DFT results

Formula; Space group; experiment; Functional; Remark; Result
orthorhombic ordered Sr₀.₅Ca₀.₅ZrO₃; Pmm2, No. 25; -; MACE-MPA-0 (machine-learned potential); -; "Voigt–Reuss–Hill shear modulus 45.16 GPa; isotropic Young's modulus in the Voigt–Reuss–Hill (VRH) scheme 120.4 GPa"
cubic PbTiO3; Pm-3m; "C11 = 234 GPa (cubic paraelectric, 783 K), C44 = 62 GPa (cubic paraelectric, 783 K); PbTiO3 (P4mm): Young's modulus = 81 GPa (298 K)"; PBE; -; "Voigt–Reuss–Hill shear modulus 91.02 GPa; isotropic Young's modulus in the Voigt–Reuss–Hill (VRH) scheme 232.3 GPa; elastic stiffness constant C11 282.5 GPa; elastic stiffness constant C12 118.1 GPa; elastic stiffness constant C44 97.45 GPa"
SrSi2; P4332; -; PBE; -; "Voigt–Reuss–Hill shear modulus 29.77 GPa; isotropic Young's modulus in the Voigt–Reuss–Hill (VRH) scheme 76.23 GPa; elastic stiffness constant C11 80.33 GPa; elastic stiffness constant C12 46.66 GPa; elastic stiffness constant C44 43.59 GPa; VRH Poisson's ratio 0.281"
AlN; Fm-3m; "AlN (P63mc): shear modulus = 127 GPa (ceramic); AlN (hexagonal, P63mc): Young's modulus = 310 GPa"; PBE; -; "Voigt–Reuss–Hill shear modulus 213.6 GPa; isotropic Young's modulus in the Voigt–Reuss–Hill (VRH) scheme 499.1 GPa; elastic stiffness constant C11 419.8 GPa; elastic stiffness constant C12 166.2 GPa; elastic stiffness constant C44 303.0 GPa"
cubic Al₃BN₄; P4̄3m, No. 215; -; PBE+D4; -; "Voigt–Reuss–Hill shear modulus 151.5 GPa; isotropic Young's modulus in the Voigt–Reuss–Hill (VRH) scheme 370.8 GPa; elastic stiffness constant C11 349.0 GPa; elastic stiffness constant C12 161.3 GPa; elastic stiffness constant C44 208.8 GPa"
tetragonal zirconium germanate (ZrGeO₄); I4̄m2, No. 119; -; PET-OMAD-S (machine-learned potential); -; "Voigt–Reuss–Hill shear modulus 54.78 GPa; isotropic Young's modulus in the Voigt–Reuss–Hill (VRH) scheme 149.0 GPa; elastic stiffness constant C11 299.6 GPa; elastic stiffness constant C12 104.9 GPa; elastic stiffness constant C13 135.1 GPa; elastic stiffness constant C33 250.9 GPa"
trigonal YLuO₃; P3̄m1, No. 164; -; PBEsol; -; "Voigt–Reuss–Hill shear modulus 52.10 GPa; isotropic Young's modulus in the Voigt–Reuss–Hill (VRH) scheme 141.1 GPa; elastic stiffness constant C11 272.4 GPa; elastic stiffness constant C12 159.2 GPa; elastic stiffness constant C13 107.9 GPa; elastic stiffness constant C33 193.5 GPa"
monoclinic AuNaTe₄; P2/c, No. 13; -; MACE-MPA-0 (machine-learned potential); doubtful: it relaxed to a cell whose proportions differ from the given one's by over 8%; "Voigt–Reuss–Hill shear modulus 3.50 GPa; isotropic Young's modulus in the Voigt–Reuss–Hill (VRH) scheme 9.95 GPa; VRH Poisson's ratio 0.422; longitudinal sound speed in the polycrystalline material 2.061 km/s; S-wave velocity of the polycrystalline material 0.758 km/s; elastic-constant Debye temperature T_D 79.74 K"